DFT results

| compound | space group | case | method | frequency of the lowest Γ-point optical mode (negative values denote imaginary frequencies) [cm-1] |
|---|---|---|---|---|
| PbSn$_{2}$MgS$_{4}$ | P2/m, #10 | - | PET-OMAD-S (machine-learned potential) | 35.54 |
| MgCuP | P4/nmm, #129 | - | PET-OMat-S (machine-learned potential) | 114.5 |
| C$_{4}$H$_{7}$BrINS$_{2}$ | Cc, #9 | at a pressure of 6 GPa | r2SCAN+D3(BJ) | 47.15 |
| Ti4CdSb | P-6m2 | - | SevenNet-l3i5 (machine-learned potential) | 32.08 |